A (001) slab of Nd3Cu4Ge4 in Immm, No. 71 (outermost layer a half-occupied layer of Nd, subsurface NdGe2) was studied in r²SCAN, where its vacuum work function equals 2.3 eV.

Ti on Al's site in kyanite (Al2SiO5) in P-1 (site 2i at 0.45 0.7 0.7) was studied in HSE, where its emission bandwidth at 300 K for electron capture by a center of charge +1 equals 0.85 eV.

Within r²SCAN, dilute substitutional Ti on the Nb site in Nb2CS MAX phase in P6_3/mmc, No. 194 is found to have an enthalpy of solution at saturation of -0.06 eV and a solute misfit volume of -2.0 Å³ per solute atom.

A (110) slab of β-Cu2P2O7 in C2/m, No. 12 (outermost layer O, subsurface O and Cu) was studied in r²SCAN, where its μ_loc (topmost Cu atoms) equals 0.65 μB.